Calculated properties

According to PBEsol + Boltzmann transport with a constant mean free path, boron carbide (B13C2) (structure optimized with r2SCAN) (remark: the same calculation in r2SCAN missed its lab check) has an ordinary low-field Hall coefficient RH for B ∥ a at 295 K (negative for electrons) of 0.986 ×10⁻¹⁰ m³/C, a low-field ordinary Hall coefficient RH at 295 K for B ∥ c of 1.66 ×10⁻¹⁰ m³/C and an ordinary RH at 295 K (low-field limit, directional average, negative if electron-like) of 1.21 ×10⁻¹⁰ m³/C. According to r²SCAN + Boltzmann transport with a constant mean free path, GaYI in P-3m1, no. 164 (structure optimized with r2SCAN) (remark: this method missed its lab check; without dispersion, so weakly bound layers or chains may lie too far apart; the bands' parts of the mean Hall coefficient nearly cancel, so unequal scattering could change even its sign; so anisotropic that a polycrystal's value can lie far from the mean) has an ordinary low-field Hall coefficient RH for B ∥ a at 295 K (negative for electrons) of 60.1 ×10⁻¹⁰ m³/C, a low-field ordinary Hall coefficient RH at 295 K for B ∥ c of -78.7 ×10⁻¹⁰ m³/C and an ordinary RH at 295 K (low-field limit, directional average, negative if electron-like) of 13.8 ×10⁻¹⁰ m³/C. At the HSE06 + Boltzmann transport with a constant relaxation time level, C15b Be5Au (structure optimized with r2SCAN) (remark: the same calculation in r2SCAN missed its lab check on Hall coefficients for a constant mean free path) shows an ordinary low-field Hall coefficient RH at 295 K (negative for electrons) of -1.19 ×10⁻¹⁰ m³/C. At the r²SCAN + Boltzmann transport with a constant mean free path level, beta-Pt3Nb (structure optimized with r2SCAN, axes chosen so that c > b > a) (remark: this method missed its lab check; the mean Hall coefficient's sign depends on the scattering that is assumed; so anisotropic that a polycrystal's value can lie far from the mean) shows an ordinary RH at 295 K (low-field limit, directional average, negative if electron-like) of -3.94 ×10⁻¹⁰ m³/C. According to LAK + Boltzmann transport with a constant mean free path, NiZrH3 in Cmcm, no. 63 (r2SCAN-relaxed structure, a < c < b) (remark: the same calculation in r2SCAN missed its lab check; a component's sign depends on the scattering that is assumed) has an ordinary low-field Hall coefficient RH for B ∥ a at 295 K (negative for electrons) of -0.627 ×10⁻¹⁰ m³/C, an initial slope dρ_H/dB of the ordinary Hall resistivity for B ∥ b at 295 K (negative if electron-like) of 1.33 ×10⁻¹⁰ m³/C, a low-field ordinary Hall coefficient RH at 295 K for B ∥ c of 2.04 ×10⁻¹⁰ m³/C and an ordinary RH at 295 K (low-field limit, directional average, negative if electron-like) of 0.914 ×10⁻¹⁰ m³/C. At the PBEsol + Boltzmann transport with a constant mean free path level, Co2YSi2 in I4/mmm, no. 139 (structure optimized with r2SCAN) (remark: the same calculation in r2SCAN missed its lab check; a component's sign depends on the scattering that is assumed) shows an ordinary low-field Hall coefficient RH for B ∥ a at 295 K (negative for electrons) of 2.89 ×10⁻¹⁰ m³/C, a low-field ordinary Hall coefficient RH at 295 K for B ∥ c of -2.57 ×10⁻¹⁰ m³/C and an ordinary RH at 295 K (low-field limit, directional average, negative if electron-like) of 1.07 ×10⁻¹⁰ m³/C. According to PBEsol + Boltzmann transport with a constant mean free path, TlAu5K3 in Imma, no. 74 (r2SCAN-relaxed structure, a < c < b) (remark: the same calculation in r2SCAN missed its lab check) has an ordinary low-field Hall coefficient RH for B ∥ a at 295 K (negative for electrons) of -24.3 ×10⁻¹⁰ m³/C, an initial slope dρ_H/dB of the ordinary Hall resistivity for B ∥ b at 295 K (negative if electron-like) of -13.8 ×10⁻¹⁰ m³/C, a low-field ordinary Hall coefficient RH at 295 K for B ∥ c of -6.36 ×10⁻¹⁰ m³/C and an ordinary RH at 295 K (low-field limit, directional average, negative if electron-like) of -14.8 ×10⁻¹⁰ m³/C. At the r²SCAN + Boltzmann transport with a constant relaxation time level, bismuth iridate pyrochlore (structure optimized with r2SCAN) (remark: this method missed its lab check on Hall coefficients for a constant mean free path) shows an ordinary low-field Hall coefficient RH at 295 K (negative for electrons) of 3.20 ×10⁻¹⁰ m³/C. According to r²SCAN + Boltzmann transport with a constant mean free path, Pd5As in C2/m, no. 12 (structure optimized with r2SCAN, axes chosen so that c > b > a) (remark: this method missed its lab check; the bands' parts of the mean Hall coefficient nearly cancel, so unequal scattering could change even its sign) has an ordinary RH at 295 K (low-field limit, directional average, negative if electron-like) of -0.607 ×10⁻¹⁰ m³/C. According to r²SCAN + Boltzmann transport with a constant relaxation time, AlCu4 in P213, no. 198 (structure optimized with r2SCAN) (remark: this method missed its lab check on Hall coefficients for a constant mean free path; the mean Hall coefficient's sign depends on the scattering that is assumed) has an ordinary low-field Hall coefficient RH at 295 K (negative for electrons) of -1.32 ×10⁻¹⁰ m³/C. According to r²SCAN + spin-orbit coupling + Boltzmann transport with a constant relaxation time, ThCr2Si2-type Co2SrSi2 (structure optimized with r2SCAN) (remark: the same calculation in r2SCAN missed its lab check on Hall coefficients for a constant mean free path; the mean Hall coefficient's sign depends on the scattering that is assumed) has an ordinary low-field Hall coefficient RH for B ∥ a at 295 K (negative for electrons) of 4.64 ×10⁻¹⁰ m³/C, a low-field ordinary Hall coefficient RH at 295 K for B ∥ c of -3.37 ×10⁻¹⁰ m³/C and an ordinary RH at 295 K (low-field limit, directional average, negative if electron-like) of 1.97 ×10⁻¹⁰ m³/C. At the PBEsol + Boltzmann transport with a constant relaxation time level, YAu in Cmcm (r2SCAN structure, axes a < c < b) (remark: the same calculation in r2SCAN missed its lab check on Hall coefficients for a constant mean free path; the mean Hall coefficient's sign depends on the scattering that is assumed) shows an ordinary low-field Hall coefficient RH for B ∥ a at 295 K (negative for electrons) of -5.81 ×10⁻¹⁰ m³/C, an initial slope dρ_H/dB of the ordinary Hall resistivity for B ∥ b at 295 K (negative if electron-like) of 0.147 ×10⁻¹⁰ m³/C, a low-field ordinary Hall coefficient RH at 295 K for B ∥ c of 4.54 ×10⁻¹⁰ m³/C and an ordinary RH at 295 K (low-field limit, directional average, negative if electron-like) of -0.374 ×10⁻¹⁰ m³/C. According to r²SCAN + spin-orbit coupling + Boltzmann transport with a constant relaxation time, L21 InCu2Lu (structure optimized with r2SCAN) (remark: the same calculation in r2SCAN missed its lab check on Hall coefficients for a constant mean free path; the mean Hall coefficient's sign depends on the scattering that is assumed) has an ordinary low-field Hall coefficient RH at 295 K (negative for electrons) of -0.153 ×10⁻¹⁰ m³/C. At the LAK + Boltzmann transport with a constant mean free path level, barium monogermanide in Cmcm, no. 63 (structure optimized with r2SCAN, axes chosen so that b > a > c) (remark: the same calculation in r2SCAN missed its lab check; the mean Hall coefficient's sign depends on the scattering that is assumed; so anisotropic that a polycrystal's value can lie far from the mean) shows an ordinary low-field Hall coefficient RH for B ∥ a at 295 K (negative for electrons) of -66.4 ×10⁻¹⁰ m³/C, an initial slope dρ_H/dB of the ordinary Hall resistivity for B ∥ b at 295 K (negative if electron-like) of 42.5 ×10⁻¹⁰ m³/C, a low-field ordinary Hall coefficient RH at 295 K for B ∥ c of -66.7 ×10⁻¹⁰ m³/C and an ordinary RH at 295 K (low-field limit, directional average, negative if electron-like) of -30.2 ×10⁻¹⁰ m³/C. At the LAK + Boltzmann transport with a constant relaxation time level, Ni3S2 in R32 (r2SCAN structure) (remark: the same calculation in r2SCAN missed its lab check on Hall coefficients for a constant mean free path) shows an ordinary low-field Hall coefficient RH for B ∥ a at 295 K (negative for electrons) of -0.754 ×10⁻¹⁰ m³/C, a low-field ordinary Hall coefficient RH at 295 K for B ∥ c of -1.08 ×10⁻¹⁰ m³/C and an ordinary RH at 295 K (low-field limit, directional average, negative if electron-like) of -0.862 ×10⁻¹⁰ m³/C. According to r²SCAN + spin-orbit coupling + Boltzmann transport with a constant relaxation time, PbCa in P4/mmm, no. 123 (structure optimized with r2SCAN) (remark: the same calculation in r2SCAN missed its lab check on Hall coefficients for a constant mean free path; the lattice has imaginary phonons at 295 K in one or more functionals; the mean Hall coefficient's sign depends on the scattering that is assumed; so anisotropic that a polycrystal's value can lie far from the mean) has an ordinary low-field Hall coefficient RH for B ∥ a at 295 K (negative for electrons) of -2.91 ×10⁻¹⁰ m³/C, a low-field ordinary Hall coefficient RH at 295 K for B ∥ c of -0.864 ×10⁻¹⁰ m³/C and an ordinary RH at 295 K (low-field limit, directional average, negative if electron-like) of -2.23 ×10⁻¹⁰ m³/C. At the r²SCAN + spin-orbit coupling + Boltzmann transport with a constant mean free path level, B2 YCd in Pm-3m (r2SCAN structure) (remark: the same calculation in r2SCAN missed its lab check) shows an ordinary low-field Hall coefficient RH at 295 K (negative for electrons) of 1.49 ×10⁻¹⁰ m³/C. At the PBEsol + Boltzmann transport with a constant relaxation time level, AlAu2 in Pnma, no. 62 (r2SCAN-optimized geometry with lattice parameters b < a < c) (remark: the same calculation in r2SCAN missed its lab check on Hall coefficients for a constant mean free path) shows an ordinary low-field Hall coefficient RH for B ∥ a at 295 K (negative for electrons) of 1.18 ×10⁻¹⁰ m³/C, an initial slope dρ_H/dB of the ordinary Hall resistivity for B ∥ b at 295 K (negative if electron-like) of 0.578 ×10⁻¹⁰ m³/C, a low-field ordinary Hall coefficient RH at 295 K for B ∥ c of 2.67 ×10⁻¹⁰ m³/C and an ordinary RH at 295 K (low-field limit, directional average, negative if electron-like) of 1.48 ×10⁻¹⁰ m³/C. At the HSE06 + Boltzmann transport with a constant mean free path level, Heusler InCu2Sc in Fm-3m, no. 225 (structure optimized with r2SCAN) (remark: the same calculation in r2SCAN missed its lab check; the mean Hall coefficient's sign depends on the scattering that is assumed) shows an ordinary low-field Hall coefficient RH at 295 K (negative for electrons) of 0.519 ×10⁻¹⁰ m³/C. According to r²SCAN + Boltzmann transport with a constant mean free path, PdBaAs in P-6m2, no. 187 (structure optimized with r2SCAN) (remark: this method missed its lab check; without dispersion, so weakly bound layers or chains may lie too far apart; so anisotropic that a polycrystal's value can lie far from the mean) has an ordinary low-field Hall coefficient RH for B ∥ a at 295 K (negative for electrons) of 8.36 ×10⁻¹⁰ m³/C, a low-field ordinary Hall coefficient RH at 295 K for B ∥ c of 5.24 ×10⁻¹⁰ m³/C and an ordinary RH at 295 K (low-field limit, directional average, negative if electron-like) of 7.32 ×10⁻¹⁰ m³/C. According to LAK + Boltzmann transport with a constant mean free path, Sn4Au3Li in P63mc, no. 186 (structure optimized with r2SCAN) (remark: the same calculation in r2SCAN missed its lab check; so anisotropic that a polycrystal's value can lie far from the mean) has an ordinary low-field Hall coefficient RH for B ∥ a at 295 K (negative for electrons) of 0.993 ×10⁻¹⁰ m³/C, a low-field ordinary Hall coefficient RH at 295 K for B ∥ c of 6.23 ×10⁻¹⁰ m³/C and an ordinary RH at 295 K (low-field limit, directional average, negative if electron-like) of 2.74 ×10⁻¹⁰ m³/C. At the r²SCAN + Boltzmann transport with a constant relaxation time level, 211 MAX phase AlTa2C (structure optimized with r2SCAN) (remark: this method missed its lab check on Hall coefficients for a constant mean free path; so anisotropic that a polycrystal's value can lie far from the mean) shows an ordinary low-field Hall coefficient RH for B ∥ a at 295 K (negative for electrons) of -4.26 ×10⁻¹⁰ m³/C, a low-field ordinary Hall coefficient RH at 295 K for B ∥ c of -0.426 ×10⁻¹⁰ m³/C and an ordinary RH at 295 K (low-field limit, directional average, negative if electron-like) of -2.98 ×10⁻¹⁰ m³/C. According to r²SCAN + spin-orbit coupling + Boltzmann transport with a constant mean free path, RhNb in P4/mmm, no. 123 (structure optimized with r2SCAN) (remark: the same calculation in r2SCAN missed its lab check; the lattice has imaginary phonons at 295 K in one or more functionals) has an ordinary low-field Hall coefficient RH for B ∥ a at 295 K (negative for electrons) of 0.846 ×10⁻¹⁰ m³/C, a low-field ordinary Hall coefficient RH at 295 K for B ∥ c of 0.489 ×10⁻¹⁰ m³/C and an ordinary RH at 295 K (low-field limit, directional average, negative if electron-like) of 0.727 ×10⁻¹⁰ m³/C. According to HSE06 + Boltzmann transport with a constant relaxation time, chromium tetraboride in Immm, no. 71 (structure optimized with r2SCAN, axes chosen so that c > b > a) (remark: the same calculation in r2SCAN missed its lab check on Hall coefficients for a constant mean free path; the lattice has imaginary phonons at 295 K in one or more functionals; so anisotropic that a polycrystal's value can lie far from the mean) has an ordinary low-field Hall coefficient RH for B ∥ a at 295 K (negative for electrons) of 14.7 ×10⁻¹⁰ m³/C, an initial slope dρ_H/dB of the ordinary Hall resistivity for B ∥ b at 295 K (negative if electron-like) of -17.4 ×10⁻¹⁰ m³/C, a low-field ordinary Hall coefficient RH at 295 K for B ∥ c of -58.7 ×10⁻¹⁰ m³/C and an ordinary RH at 295 K (low-field limit, directional average, negative if electron-like) of -20.5 ×10⁻¹⁰ m³/C.